HfCu2P2 [P-3m1] | r2SCAN meta-GGA | DOS at the Fermi level (SOC included) 0.10 per eV per atom | cohesion energy calculated with SO coupling 4.83 eV per atom
La2GaP [Cmcm] | r2SCAN meta-GGA | resistivity temperature coefficient α at 300 K 0.35 % per K | electrical resistivity at 77 K 16 uOhm cm | 8 nm wire resistivity at 300 K along the best of three axes 73 uOhm cm | 300 K current-weighted mean free path of conduction electrons 4.4 nm | Drude scattering time τ at 300 K 11 fs | carrier thermal conductivity at 300 K according to the Wiedemann–Franz law 8.3 W m⁻¹ K⁻¹